Q: What does LDA + Landauer transport give for Ni solute at the fcc Rh Σ3 (112)[1-10] STGB (substituting for Rh, 1.41 solute atoms per nm²) (remark: the same calculation in r2SCAN missed its lab check on pure metals' clean boundaries; what a magnetic solute adds depends strongly on the functional; the functionals differ on the solute's moment; may not be converged; its magnetic state is unsure)?
A: The specific resistance of one spin channel alone (spin up) is 0.785 fΩ m² and the specific resistance of one spin channel alone (spin down) is 0.785 fΩ m².